First-principles data

r2SCAN+rVV10 predicts that the reaction Hf* + SiCl4(g) → [1 Si in Hf's place]* + HfCl4(g) at a top Hf atom (originally bonded to 6 O) on bare m-HfO₂(1̄11) surface (A = 1.31 nm² per surface cell) (remark: not checked against measurements) has a calculated reaction energy of the conversion reaction of 1.17 eV.